## splitting of an adsorbed H₂ molecule into 2 H adatoms on O-precovered Mo(110), O coverage 8.0 nm⁻², lateral cell area: 1.12 nm²
rev-vdW-DF2 results
remark: this method missed its lab check on clean surfaces' barriers; getting through the layer probably has a higher barrier; it binds differently on the clean surface; the top lies below the separated reactants or products
coverage-induced shift of the transition-state energy from its clean-surface value, both relative to the gas phase: 0.22 eV